aniline adsorbed on α-quartz SiO2(0001) with 9.7 F per nm² (associative (non-dissociative) adsorption at 0.70 nm⁻²) was studied in HSE06-D3//r2SCAN+rVV10 (remark: not checked against measurements), where its Ead (negative values indicate attraction to the surface) equals -0.56 eV.
Bi_2 adsorbed on 4H-SiC(0001) precovered with 1 ML of H (one atop each topmost Si) (lowest in energy among the heaped or upright isomers) was studied in r2SCAN+rVV10, where its minimum Bi-Bi interatomic distance in the cluster equals 2.67 Å, its shortest bond length to surface H equals 3.26 Å, its net Bader charge of the cluster equals 0.02 e, its ms of the cluster (Hirshfeld, net) equals 0.0 μB and its adhesion energy from a single-point free-cluster reference at the supported geometry (positive if bound) equals 0.19 eV.
a single adatom of Hf at a step of type A (square microfacet) on Ru(0001) was studied in transition-state theory on PBEsol (remark: the same calculation in r2SCAN+rVV10 missed its lab check on barriers; the prefactor is assumed, and may be tenfold off), where its kex,down per path (T = 25 °C) equals 27000 s⁻¹, its kex,down per path (T = 100 °C) equals 1e+06 s⁻¹, its kex,down per path (T = 250 °C) equals 6.2e+07 s⁻¹ and its kex,down per path (T = 400 °C) equals 6.1e+08 s⁻¹.
One CO2 molecule in As₂Se₃ (amorphous) (most stable site in a single supercell, center 2.81 Å from the nearest unperturbed host atom, shortest guest–host distance d(O–As) = 3.11 Å) was studied in r2SCAN+rVV10 (remark: not checked against measurements; a learned potential made the glass), where its dissolution energy (referenced to the free gas, negative if favorable) equals -0.29 eV and its zero-point vibrational energy (ZPVE) correction to the solution energy equals 0.02 eV.